LAK on r2SCAN geometries predicts that a Ga atom (bonded to 5 O; 3.48 Å from the defect) at an O vacancy holding two H (charge 0; as two H on metals; the missing O was bonded to 2 In and 2 Zn; nearest metals In at 2.1 Å, Zn at 2.3 Å, In at 2.4 Å, Zn at 2.6 Å and Zn at 3.7 Å) in In-Ga-Zn oxide (amorphous, 5:1:3 metal atomic ratio) (remark: such values missed their lab check; a learned potential made the glass) has a nuclear quadrupole coupling constant C_Q of ⁷¹Ga of 9.3 MHz.

optB88-vdW//rev-vdW-DF2 predicts that the reaction AlCpCl* → Al(Cp)* + Cl* on Al-terminated Ni2Al3(10-11) (remark: this method puts whole depositions too far uphill) has a reaction energy E_rxn, non-interacting separate adsorbates of -0.14 eV.